Computed values

According to DFT (r2SCAN), the recoil ejection of H from the surface of H/Si(110) (initially one H atop each surface Si) with 3.2 × 10¹⁴ cm⁻² of added HCl (H knocked outward at 0° to the surface normal, starting 0.97 Å below the highest atom, 1 H-Si bond to the substrate, 1.25 nm² supercell at 0 K) (remark: Bader's method divides the host's own bonds unreliably) has a mean Bader charge on the bonded Si neighbors before the kick of 1.87 e.
At the DFT (r2SCAN) level, the recoil ejection of F from the surface of Si0.5Ge0.5(100)-(2×1), with one H on each dimer atom, then modified (H replaced by F: 4.9 per nm²) (kick along the outward normal to the F atom, which has 1 F-Si bond to the surface and is outermost, 1.22 nm² cell at 0 K) (remark: Bader's method divides the host's own bonds unreliably) shows a mean Bader charge on the bonded Si neighbors before the kick of 2.49 e.